Calculated properties

Ti4Zn intermetallic (space group I4/mmm, No. 139)
functional: optB88-vdW
density of states within about 0.4 eV of the Fermi level: 1.300 states/eV per atom

rock salt SrO, +0.75% strain applied along the [001] axis
functional: mBEEF
energy relative to the unstrained cell: 0.136 meV/atom
uniaxial stress, positive in tension: 1.021 GPa